First-principles data

Within r²SCAN+D3(BJ), a neutral copper interstitial defect (Cu_i) in t-Se (27-atom host supercell, chemical potentials taken from the elemental phases) (remark: doubtful: it includes the strain energy of another functional's geometry) is found to have a formation energy of 1.46 eV.

A neutral germanium monovacancy (V_Ge) in zinc-blende SnGe (32-atom supercell, Sn-rich conditions) was studied in r²SCAN, where its formation energy equals 2.18 eV.

A neutral hafnium monovacancy (V_Hf) (site 2 of 2) in hafnium zirconium oxide Hf3ZrO8 [I-42m] (24-atom host supercell, chemical potentials taken from the elemental phases) was studied in GGA-PBEsol (remark: doubtful: the cell may not be fully relaxed), where its formation energy equals 17.10 eV.

Within PBEsol+D3(BJ), a neutral aluminum monovacancy (V_Al) (site 1 of 3) in Al5B2P7 [Cm] (28-atom host supercell, chemical potentials taken from the elemental phases) (remark: doubtful: it includes the strain energy of another functional's geometry) is found to have a formation energy of 3.37 eV.

Within revPBE+D3, a neutral aluminum monovacancy (V_Al) (site 1 of 2) in In3Al2P4As [Cm] (30-atom host supercell, chemical potentials taken from the elemental phases) (remark: doubtful: it includes the strain energy of another functional's geometry) is found to have a formation energy of 3.36 eV.

Within SevenNet-l3i5 (machine-learned potential), a neutral indium monovacancy (V_In) (site 2 of 2) in indium gallium antimonide In2GaSb3 [P3m1] (24-atom host supercell, chemical potentials taken from the elemental phases) is found to have a formation energy of 1.03 eV.

Within PET-OMat-S (machine-learned potential), a neutral cobalt monovacancy (v_Co) in L21 VCo2Al (32-atom host supercell, chemical potentials taken from the elemental phases) is found to have a formation energy of 1.63 eV.

Within GGA-PBEsol, a neutral O vacancy (site 1 of 2) in KTaO3 [P4/mmm] (under -1% of biaxial strain in the (001) plane, 30-atom cell, from the pure elements) (remark: doubtful: it includes the strain energy of another functional's geometry) is found to have a formation energy of 6.25 eV.